Calculations on substitutional molybdenum on the indium site next to substitutional magnesium on the indium site in cubic indium(III) oxide (charge +1, spin 1/2, on the In site with 6 O at a mean 2.18 Å and the In site with 6 O at a mean 2.19 Å, about C1 symmetry, nucleus: In with 6 O at 2.10 to 2.39 Å, 3.39 Å from the atom with the most spin) with r2SCAN on HSE06 geometries (remark: rough, as it's sensitive to the k-mesh; the isotropic part lacks core polarization) yield an A$_{iso}$(¹¹⁵In) of 71.6 MHz and an anisotropic ¹¹⁵In hyperfine interaction constant b (A∥ = a + 2b) of 0.81 MHz.